Formula	Symmetry	Theory	Remark	Result
CrVO3	R3c	Boltzmann equation in r2SCAN+U	without scattering by spins	κL,max/κL,min at 300 K from the r²SCAN+U phonon BTE 1.10; minimum over directions of the lattice thermal conductivity κl at 300 K from Boltzmann transport using r2SCAN with a Hubbard U correction 28.04 W m⁻¹ K⁻¹; average κ_lat (r2SCAN+U, 300 K) 28.97 W m⁻¹ K⁻¹
CaVP2O7	P-1	Boltzmann equation in r2SCAN+U	without scattering by spins	κL,max/κL,min at 300 K from the r²SCAN+U phonon BTE 1.64; minimum over directions of the lattice thermal conductivity κl at 300 K from Boltzmann transport using r2SCAN with a Hubbard U correction 2.20 W m⁻¹ K⁻¹; average κ_lat (r2SCAN+U, 300 K) 2.95 W m⁻¹ K⁻¹
nickel(II) orthosilicate spinel	-	Boltzmann equation in r2SCAN+U	without scattering by spins	κL,max/κL,min at 300 K from the r²SCAN+U phonon BTE 1.00; minimum over directions of the lattice thermal conductivity κl at 300 K from Boltzmann transport using r2SCAN with a Hubbard U correction 28.45 W m⁻¹ K⁻¹; directionally averaged κL at 300 K (BTE, r2SCAN+U) 28.45 W m⁻¹ K⁻¹; mean phonon thermal conductivity κph at 300 K and 20 nm grain size calculated using r2SCAN with a Hubbard U correction 7.06 W m⁻¹ K⁻¹
CaV2O5	Pmmn	Boltzmann equation in r2SCAN+U	without scattering by spins	κL,max/κL,min at 300 K from the r²SCAN+U phonon BTE 1.85; minimum over directions of the lattice thermal conductivity κl at 300 K from Boltzmann transport using r2SCAN with a Hubbard U correction 4.34 W m⁻¹ K⁻¹; average κ_lat (r2SCAN+U, 300 K) 6.37 W m⁻¹ K⁻¹
ordered inverse spinel manganese orthotitanate	-	Boltzmann equation in r2SCAN+U	without scattering by spins	κL,max/κL,min at 300 K from the r²SCAN+U phonon BTE 1.05; minimum over directions of the lattice thermal conductivity κl at 300 K from Boltzmann transport using r2SCAN with a Hubbard U correction 6.90 W m⁻¹ K⁻¹; directionally averaged κL at 300 K (BTE, r2SCAN+U) 7.03 W m⁻¹ K⁻¹
Y2MnFeO6	P2_1/c	Boltzmann equation in r2SCAN+U	without scattering by spins	κL,max/κL,min at 300 K from the r²SCAN+U phonon BTE 1.48; minimum over directions of the lattice thermal conductivity κl at 300 K from Boltzmann transport using r2SCAN with a Hubbard U correction 3.55 W m⁻¹ K⁻¹; average κ_lat (r2SCAN+U, 300 K) 4.34 W m⁻¹ K⁻¹
Ba2YFe3O8	P4/mmm	Boltzmann equation in r2SCAN+U	without scattering by spins	κL,max/κL,min at 300 K from the r²SCAN+U phonon BTE 2.25; minimum over directions of the lattice thermal conductivity κl at 300 K from Boltzmann transport using r2SCAN with a Hubbard U correction 2.50 W m⁻¹ K⁻¹; average κ_lat (r2SCAN+U, 300 K) 4.57 W m⁻¹ K⁻¹
vanadium monoxide	Pmmn	Boltzmann equation in r2SCAN+U	without scattering by spins	κL,max/κL,min at 300 K from the r²SCAN+U phonon BTE 1.32; lattice thermal conductivity along the least conductive direction at 300 K (r2SCAN+U) 55.6 W m⁻¹ K⁻¹; directionally averaged κL at 300 K (BTE, r2SCAN+U) 63.84 W m⁻¹ K⁻¹